Calculated properties

* RhKTeO6 [P312]: r2SCAN meta-GGA electron effective mass 25.00 mₑ
* C14H16 [P-1]: r²SCAN+rVV10 electron effective mass 5.40 mₑ